According to PET-OMat-S (machine-learned potential), a neutral Al-site vacancy in FeAl (Pm-3m) (Fe-rich environment, 32 atoms per supercell) has an E_form of 1.63 eV.
At the LDA level, CsCl-type AgY shows a density of electronic states g(E) within roughly 0.4 eV on either side of the Fermi level of 0.889 states/eV per atom.
At the PBE level, a (001) slab of CaMoO4 (around 8 Å in thickness) shows an E_vac − E_VBM of 7.52 eV.
According to HSE06@PBE, an ultrathin sheet of Ga2SeS (R3m) (3-layer slab) (remark: doubtful) has an E_vac − E_VBM of 5.56 eV.
At the r2SCAN+rVV10 level, an ultrathin sheet of Sb2SeTe2 (R3m) (3-layer slab) (remark: doubtful) shows an E_vac − E_CBM of 5.40 eV.
At the r²SCAN level, Si6Sn5Ge (Cm) (remark: doubtful: it includes the strain energy of another functional's geometry) shows a formation energy per atom of 0.12 eV/atom.
At the PBEsol level, an ultrathin sheet of PbSnO2 (P4mm) (3-layer slab) (remark: doubtful) shows an E_vac − E_CBM of 5.30 eV.
According to LDA, VWTa2Ge2Si6 (I4mm) (remark: doubtful: it includes the strain energy of another functional's geometry) has a mixing energy relative to WTaGeSi3 and VTaGeSi3 in the P4mm structure of -6.356 meV per atom.
According to WC, ZrTiSi2(1 0 0) (Pmn21) (7.4 Å slab) has an electron work function of 3.76 eV.
At the rSCAN level, Ga substituting for Si in WTiSi2 (P-6m2) (25% Ga) shows a density of electronic states g(E) within roughly 0.4 eV on either side of the Fermi level of 0.539 states/eV per atom.
At the optB88-vdW level, Mg2Zn2TeSe3 (R3m) (remark: doubtful: it includes the strain energy of another functional's geometry) shows a mixing energy relative to MgZnSe2 and MgZnTe2 in the R3m structure of 43.54 meV per atom.
At the LDA level, SnGe2Si3N8 (Pm) shows a computed width of the largest electronic gap close to E_F of 2.468 eV and a computed energy gap between occupied and unoccupied states of 2.468 eV.
According to HSE03, GaAlNP(11-20) (P3m1) (7.0 Å slab) has an E_vac − E_VBM of 5.59 eV.
At the PBE level, LaAlSe3 (R3c) shows a formation energy per atom of -1.27 eV/atom.
At the LDA level, Ga2Al3As2P3 (Cm) shows a formation energy per atom of -0.47 eV/atom.
According to PBE, orthorhombic PtGe(0 1 0) (9.2 Å slab) has an electron work function of 4.83 eV.
At the MACE-MPA-0 (machine-learned potential) level, InGa3PAs2Sb (Pm) shows a bulk elastic modulus of 52 GPa.
At the PBE level, a neutral Cr-site vacancy in O3-KCrS2 (pure-element reservoirs, 28-atom supercell) shows an E_form of 3.78 eV.
At the PBE level, YAlO3(11-20) (R-3c) (10.5 Å slab) shows an E_vac − E_VBM of 6.53 eV.
According to r²SCAN, rosiaite-type CaSb2O6(11-20) (10.6 Å slab) has a specific surface energy of 1.48 J/m².
At the PBEsol level, GeSn5N8 (Pm) shows an average distance from Sn to its 4 nearest neighbors of 2.040 Å.
According to PBEsol, CdZnO2 (Pmn21) has a computed energy gap between occupied and unoccupied states of 0.063 eV.
At the rev-vdW-DF2 level, Sn2SSe (Amm2) shows a lattice parameter a of 4.194 Å, a b lattice parameter of 4.186 Å, a cell parameter along the c axis of 11.61 Å, a theoretical density of 5.676 g/cm3, a mean nearest-neighbour distance of 2.671 Å and a mean interlayer d-spacing of 5.806 Å.
According to PBEsol, Al2Ga4P3As3 (P1) has a hole effective mass m_h* harmonically averaged over directions of 0.192 m_0, a Hill-averaged shear modulus G_H of 45.86 GPa, an isotropic Young's modulus in the Voigt–Reuss–Hill (VRH) scheme of 115.0 GPa, a highest Γ-point phonon frequency of the simulation cell of 417.6 cm⁻¹, a mixing energy relative to Al2PAs and Ga2PAs in the R3m structure of 3.303 meV per atom and a Poisson's ratio ν_H in the Hill approximation of 0.253.